First-principles data

bare tetragonal SrTiO3(001), TiO2-ended, recoil ejection of Sr from the surface, single trajectory, Sr bonded to 12 O atoms of the slab and 1.85 Å lower than the highest atom, given 21.69 eV of kinetic energy along the outward normal, 1.21 nm² supercell, T = 0 K / r²SCAN molecular dynamics / elevation of Sr relative to its starting height at an elapsed time of 61.48 fs: 3.59 Å / elevation of Sr relative to its starting height at an elapsed time of 69.83 fs: 4.04 Å / elevation of Sr relative to its starting height at an elapsed time of 80.58 fs: 4.57 Å / elevation of Sr relative to its starting height at an elapsed time of 90.57 fs: 5.02 Å / elevation of Sr relative to its starting height at an elapsed time of 104.59 fs: 5.55 Å / elevation of Sr relative to its starting height at an elapsed time of 121.5 fs: 6.08 Å